Ca2Ta2O7 (C2/m), (110)-oriented surface, 10.9 Å thin film
functional: DFT-PBEsol
specific surface energy: 0.80 J/m^2

PtCu (I4_1/amd), (001)-oriented surface, 3.8 Å thin film
functional: DFT (r2SCAN)
specific surface energy: 2.01 J/m^2

MgBeZn2Te4 (P3m1), (11-20) surface, 6.4 Å film
functional: DFT-PBEsol
specific surface energy: 0.31 J/m^2

Ti2TaRu6Al3 (P-3m1), (10-10)-oriented surface, 7.4 Å thin film
functional: DFT-PBEsol
specific surface energy: 2.98 J/m^2

Cu7Zn2Ga2 (Imm2), (010)-oriented surface, 16.2 Å thin film
functional: MACE-MPA-0 (machine-learned potential)
specific surface energy: 1.10 J/m^2

CrRh2Co (I4/mmm), (100) surface, 5.6 Å film
functional: DFT (r2SCAN)
specific surface energy: 2.32 J/m^2

Pd2AuBi (Fm-3m), (110)-oriented surface, 7.0 Å thin film
functional: HISS
remark: doubtful: it includes the strain energy of another functional's geometry
specific surface energy: 0.85 J/m^2

Ti2Pd2GaBi (I-42d), (110)-oriented surface, 8.6 Å thin film
functional: DFT-PBEsol
specific surface energy: 1.58 J/m^2

RbScO2 (I-42d), (110)-oriented surface, 6.3 Å thin film
functional: HISS
remark: doubtful: it includes the strain energy of another functional's geometry
specific surface energy: 1.07 J/m^2

double perovskite Ca2ScSbO6, (010)-oriented surface, 8.5 Å thin film
functional: HISS+SOC
remark: doubtful: it includes the strain energy of another functional's geometry
specific surface energy: 1.55 J/m^2

Mg5Zn4Al4 (I4/m), (101)-oriented surface, 7.6 Å thin film
functional: DFT (LDA)
remark: doubtful: it includes the strain energy of another functional's geometry
specific surface energy: 0.96 J/m^2

SrHOBr (C2/m), (010)-oriented surface, 10.6 Å thin film
functional: MACE-MPA-0+D3(BJ) (machine-learned potential)
specific surface energy: 0.58 J/m^2

GeSe (Imm2), (010)-oriented surface, 15.8 Å thin film
functional: DFT-PBEsol
specific surface energy: 0.25 J/m^2

La2FeAlO6 (I4/m), (100)-oriented surface, 8.1 Å thin film
functional: WC
remark: not the ground state; doubtful: it includes the strain energy of another functional's geometry
specific surface energy: 1.25 J/m^2

CaNiSb2 (P4/nmm), (100) surface, 6.5 Å film
functional: HISS
remark: doubtful: it includes the strain energy of another functional's geometry
specific surface energy: 0.81 J/m^2

Ca2LaTaO6 (C2/m), (010) surface, 5.9 Å film
functional: SevenNet-0 (machine-learned potential)
specific surface energy: 0.74 J/m^2

VCr8 (I4/mmm), (100) surface, 12.7 Å film
functional: DFT-PBEsol
remark: doubtful: a missing or small moment may come from starting with too little spin, or none
specific surface energy: 4.13 J/m^2

Mg3WO6 (P2_1/c), (001)-oriented surface, 11.3 Å thin film
functional: PET-OMat-S+D3(BJ) (machine-learned potential)
specific surface energy: 1.56 J/m^2

Al5P2AsSb2 (Imm2), (100)-oriented surface, 4.1 Å thin film
functional: PBEsol+D3
remark: doubtful: it includes the strain energy of another functional's geometry
specific surface energy: 0.79 J/m^2

KCuTe (P6_3/mmc), (11-20)-oriented surface, 6.6 Å thin film
functional: HSE12s
remark: doubtful: it includes the strain energy of another functional's geometry
specific surface energy: 0.33 J/m^2

BaBePH (P3m1), (11-20)-oriented surface, 9.9 Å thin film
functional: PET-MAD-S 1.6 (machine-learned potential)
specific surface energy: 0.62 J/m^2

Sr2AgGa (P4/mmm), (110)-oriented surface, 5.4 Å thin film
functional: AM05
remark: doubtful: it includes the strain energy of another functional's geometry
specific surface energy: 0.59 J/m^2

Ba2SrAg (Pnma), (100)-oriented surface, 4.2 Å thin film
functional: DFT (r2SCAN)
specific surface energy: 0.42 J/m^2

Pb2SeTe (Pmn2_1), (110)-oriented surface, 12.6 Å thin film
functional: HSEsol
remark: doubtful: it includes the strain energy of another functional's geometry
specific surface energy: 0.36 J/m^2

Ta3NbV (C2/m), (010) surface, 6.8 Å film
functional: SevenNet-0 (machine-learned potential)
specific surface energy: 2.45 J/m^2

TiAuAl (I4mm), (100) surface, 8.8 Å film
functional: r2SCAN+rVV10
remark: doubtful: it includes the strain energy of another functional's geometry
specific surface energy: 2.04 J/m^2

BiTeS (C2/m), (110)-oriented surface, 4.1 Å thin film
functional: DFT (r2SCAN)
remark: doubtful: it includes the strain energy of another functional's geometry
specific surface energy: 0.21 J/m^2

Ca4Ir (I4_1/amd), (001)-oriented surface, 6.1 Å thin film
functional: DFT (r2SCAN)
specific surface energy: 0.52 J/m^2

CeTiGe (P4/nmm), (100)-oriented surface, 8.0 Å thin film
functional: DFT-PBEsol
specific surface energy: 1.52 J/m^2

Ag4CuAl3 (P2/m), (110) surface, 4.9 Å film
functional: EAM (force field)
remark: doubtful: the cells may differ in a second way, such as a distortion that only some of them made, so their differences needn't come from the stated change
specific surface energy: 1.05 J/m^2

LaAuSi (P-6m2), (11-20) surface, 6.5 Å film
functional: DFT (r2SCAN)
specific surface energy: 1.29 J/m^2

Cr4SnS8 (F-43m), (001)-oriented surface, 10.0 Å thin film
functional: PET-OMat-S (machine-learned potential)
specific surface energy: 0.23 J/m^2